[HSE12s] Fe6PdNi5 (Cmmm), (010) facet, thickness t = 5.3 Å (remark: doubtful: the cells may be in different spin or electronic states, so their differences needn't come from the stated change): DOS near E_F (about ±0.2 eV) = 0.180 states/eV per atom, spin polarization around the Fermi energy = 39.02 %, maximum spin magnetic moment on a single atom = 3.491 μB
[PBEsol+DMFT] chalcopyrite CuInS2 (I-42d), V substituting for In, 1 in 8: maximum long-time d-shell magnetic moment in the paramagnetic phase = 2.113 μB, largest unscreened (instantaneous) d-shell local moment = 2.419 μB